First-principles data

compound; symmetry; system; theory; density of states within about 0.4 eV of the Fermi level [states/eV per atom]
trigonal Ir3RhAl6; P3m1; neutral vacancy on the Al sublattice (VAl) (site 3 of 6), supercell of 30 atoms; LDA; 0.425
tetragonal SrAg2GeSi; I4mm; -; HSE06; 0.266